Simulation summary

Formula	Space group	System	Functional	Remark	Result
the gas-phase ion-pair formation e⁻ + CrO2H2 → Cr(O)H2⁺ (rearranged) + O⁻ + e⁻	-	-	r2SCAN-D4//ωB97X-D3(BJ)	not checked against measurements; the double hybrid and the other functionals disagree	thermochemical threshold energy at 0 K 12.31 eV
gas-phase dissociation VMe3 → VMe2 + CH3	-	-	B2GP-PLYP-D3(BJ)//ωB97X-D3(BJ)	not checked against measurements	bond dissociation energy at 0 K 2.22 eV
free-standing (100) slab of antipolar orthorhombic (Pbca) HfO$_2$ with 6 cation layers	-	indexing cell 10.0 Å × 5.2 Å × 5.0 Å, H$_2$O uptake of 2 per 26 Å² per side	r2SCAN+rVV10	not checked against measurements	energy relative to the bulk monoclinic (P21/c) phase and free H2O at 0 K 0.3 meV per cation; energy of the crystal that it was cut from relative to the bulk monoclinic (P21/c) phase 24.0 meV per cation
•N≡Al3 center near the interface of Al$_2$O$_3$ on Al$_{0.25}$Ga$_{0.75}$N(0001)	-	1.1 Å into the Al0.25Ga0.75N from interface 2, the N face, (000-1), of Al0.25Ga0.75N against Al2O3, total charge +1, reaction: among the atoms of N-H + H on an anion, a step that breaks N-H, Al-O and O-H and forms N-H and O-H	HSE06	one path at one site in one model; not checked against measurements	reaction energy (final less initial state) 0.93 eV
alpha-Al2O3	R-3c	La on Al's site, charge +2, spin 1, about C1 symmetry, nucleus: Al with 6 O at 1.78 to 2.07 Å, 2.0 Å from the atom with the most spin, mean of 2 alike	r2SCAN on HSE06 geometries	-	quadrupole coupling eQVzz/h of ²⁷Al 5.70 MHz; net spin on the atom (in its Voronoi cell) -0.006 electrons
the first transition state in the aqueous cleavage of the Si-O bond of SiF2-O in the ring SiF2O(SiH2O)3 (a cluster model of SiO2) by HF2⁻	-	3 further explicit waters, etchant at 1 mol/L, associative path; at this point: Si-F forms	B3LYP-D4/C-PCM	-	Si-O distance (bond to the leaving group) 1.610 Å; magnitude of the imaginary frequency 91 cm-1; Si-F distance (forming bond) 2.424 Å; angle between the forming bond and the bond to the leaving group 79 degrees
reaction Ni(PF3)4(g) + 1/2 Si2Cl6(g) + 3/2 H2(g) → NiSi(s) + 4 PF3(g) + 3 HCl(g)	-	-	CCSD(T) with measured sublimation enthalpies and rev-vdW-DF2's formation energy of the solid	-	reaction enthalpy at 298 K 2.87 eV
the reaction Mo(NH)(CO)2* → MoN(CO)2* + H* on Mo/N-terminated β-Mo2N(001)	-	-	optB88-vdW//rev-vdW-DF2	the same calculation in rev-vdW-DF2 missed its lab check	activation barrier from the adsorbed reactant 1.01 eV
SiF2I2 adsorbed on Si-terminated C49-TiSi2(021) (axes a < c < b)	-	-	detailed balance with unit sticking on r2SCAN+rVV10//rev-vdW-DF2	the same calculation in rev-vdW-DF2 missed its lab check on binding energies	log10 of the desorption rate constant in s⁻¹ (200 °C) 12.9; log10 of the desorption rate constant in s⁻¹ (300 °C) 13.5; log10 of the desorption rate constant in s⁻¹ (400 °C) 13.9
MgO	Fm-3m	Cl on O's site, charge +1	HSE06	-	distance from Cl to Mg (the 6 nearest Mg) 2.29 Å; stretching force constant between Cl and Mg (the 6 nearest Mg) 6.0 eV/Å²
reaction Ni(tmeda)Cl2(g) + 5/2 SiH3CH3(g) → NiSi2(s) + tmeda(g) + 1/2 SiCl4(g) + 5/2 H2(g) + 5/2 CH4(g)	-	tmeda: tetramethylethylenediamine	RPBE//rev-vdW-DF2	this method missed its lab check, putting depositions too far uphill	electronic reaction energy -2.82 eV; reaction free energy with each gas at 1 bar (200 °C) -4.48 eV; reaction free energy with each gas at 1 bar (300 °C) -4.80 eV; reaction free energy with each gas at 1 bar (400 °C) -5.13 eV
Gd-doped monoclinic HfO$_2$ (P21/c) with Gd on 12.5% of cation sites and charge-compensating vacancies on 3.12% of O sites	-	in-plane lattice fixed to the polar phase's (111) plane at +2% biaxial strain, most stable orientation of this phase, one Hf$_{28}$Gd$_4$O$_{62}$ special quasirandom structure	r2SCAN	not checked against measurements	mean static permittivity (at fixed strain) 18.5; static permittivity normal to the film (at fixed strain, with its long axis at about 55° to the film's normal, its twofold axis at about 55° to the film's normal and the normal within its obtuse angle) 19.1; mean optical permittivity 4.56; lowest principal static permittivity (at fixed strain) 15.8; middle principal static permittivity (at fixed strain) 19.2; highest principal static permittivity (at fixed strain) 20.6
amorphous ZrSiO4	-	reaction Zr-O + H2O → Zr-OH + H-O of one molecule with one Zr-O bond, at one 2.23 Å bond picked as typical, with the attacked Zr bonded to 7 O, and the leaving O to 4 Zr at angles of 97°, 109° and 140° to the bond	r2SCAN+rVV10	a learned potential made the glass; other bonds change too	zero-point correction to the energy of the molecule beside the bond before it reacts (relative to the free gas and the empty glass) 0.13 eV
Zn-O cleavage step in wet etching of In, Ga, Zn or Sn oxide (e.g. IGZO or ITO) with aqueous HF (cluster model Zn(OH)(H$_2$O)$_2$-OZn(OH)(H$_2$O)$_2$)	-	microsolvated by 3 additional H2O, etchant at 1 M, associative route (new group binds the metal first), not the lowest identified	PBE0-D3(BJ)/SMD//B3LYP-D4	this method missed its lab check; the metal has fewer neighbors than in many solids, so may react far more easily than its film; the metal may hold too few waters; ωB97M-V's barriers on metals are below measured ones; forms with a further bridge, which can be much lower, were left out	Gibbs energy barrier at 25 °C (largest rise from the reactants or any minimum reached first) 46.1 kJ/mol
tetragonal (P42/nmc) ZrO2 with Al on 12.5% of the cation sites, Si on 6.25% of the cation sites and compensating vacancies on 3.12% of the O sites	-	stress-free, one quasi-random Zr26Al4Si2O62 cell	r2SCAN+rVV10	this method missed its lab check; the polar phase is strongly distorted	energy relative to the polar Pca21 phase -128.3 meV per formula unit
wurtzite GaN with Ca on 33.3% of the cation sites and Ta on 16.7% of the cation sites	-	stress-free, one quasi-random Ga24Ca16Ta8N48 cell	PBEsol	the same calculation in HSE06 missed its lab check	theoretical band gap (counting any defect levels) 0.97 eV
T-phase (P42/nmc) ZrO$_2$ (100) film with 8 layers of metal ions and vacuum on both sides	-	Miller indices based on a 3.6 × 3.6 × 5.2 Å unit cell, each surface carrying 3 extra O in peroxide form per 37 Å² cell	PBEsol on r2SCAN+rVV10 geometries	not checked against measurements	energy of the crystal that it was cut from relative to the bulk monoclinic (P21/c) phase 78.7 meV per cation
Pt	Fm$\bar{3}$m	Te on Pt's site at the top of the slip by 1/6[11-2] on (111)	RPBE on r2SCAN geometries	not checked against measurements	segregation energy (on the site nearest the fault plane, negative if bound) -0.286 eV
one absorbed water molecule (undissociated or split into a hydroxyl pair) in an amorphous oxide with cation ratio In:Ga:Zn = 2:3:1	-	at a site beside a void where it rests at charge 0 as two hydroxyls, with O bonded to Ga at 2.08 Å, In at 2.20 Å, In at 2.36 Å, and O bonded to In at 2.11 Å, In at 2.22 Å	HISS	a learned potential made the glass; not checked against measurements, and a related check on crystals missed; one site in one model	energy as two hydroxyls less that as the whole molecule -0.48 eV
CH3 adsorbed on bare Ge(100), with buckled dimers (p(2×2))	-	coverage 0.78 per nm², intact	r2SCAN+rVV10	-	net Bader charge on the adsorbate -0.31 e; vacuum level shift on adsorption -0.15 eV; magnitude of the adsorbate's Hirshfeld spin moment 0.00 μB
Mo	Im$\bar{3}$m	Al substitutional ($\mathrm{Al_{Mo}}$)	r2SCAN	-	relaxation volume (216-site supercell) -1.4 Å³; distance from the defect atom to the nearest Mo atom 2.76 Å; Bader charge of the Al defect atom 1.03 e
conversion of singlet octahedral [TaF(OH)$_4$(H$_2$O)] to singlet trigonal bipyramidal [TaF(OH)$_4$] in aqueous solution	-	balanced with H2O(l)	PBE0-D3(BJ)/SMD//B3LYP-D4 with no outer waters	not checked against measurements	standard Gibbs energy change at 25 °C 11.2 kJ/mol
bare (001) surface of the monoclinic polymorph of WO$_3$	-	ordered monolayer of the alcohol C10H5F17O (R-OH → RO* + H*, R = 1H,1H,2H,2H-perfluorodecyl, H* on a surface anion), Γ = 1.84 molecules nm⁻², 1/cell	r2SCAN+rVV10 on rev-vdW-DF2 geometries	this kind of calculation missed its lab check; such changes were mostly too negative; protons moved, so the layer isn't quite the equation's product	change in work function on coating (the step in the vacuum level, with no band bending) -0.42 eV
amorphous indium gallium zinc oxide with an atomic ratio of In:Ga:Zn = 5:1:3	-	O atom (bonded to 2 In and 2 Zn; 3.63 Å from the defect) at an O vacancy (charge +2; the missing O was bonded to 3 In and 1 Zn; nearest metals In at 2.3 Å, In at 2.3 Å, Zn at 2.6 Å, In at 2.6 Å and In at 3.7 Å)	HSE06 on r2SCAN geometries	such values missed their lab check; a learned potential made the glass	quadrupole coupling C_Q of ¹⁷O 2.96 MHz